Computed values

DFT-LDA predicts that HfZrSn₂Se₄Te₄ (space group No. 12) (remark: doubtful: it includes the strain energy of another functional's geometry) has an excess enthalpy over a mechanical mixture of P3̄m1 HfSnSe₂Te₂ and P3̄m1 ZrSnSe₂Te₂ of 0.041 meV per atom.